Computed values

formula & symmetry & system & method & electron effective mass [mₑ] \\
\hline
trigonal ScCu$_{2}$InO$_{4}$ & P$\bar{3}$m1 & +2% uniaxial strain along [1-100] & GLLB-SC & 0.52 \\